Simulation summary

compound	space group	theory	compression modulus [GPa]
Sn3CuNi2	R-3c	r2SCAN meta-GGA	115
Ag3Pd3Sn2	R3m	PET-MAD-S 1.6 (machine-learned potential)	113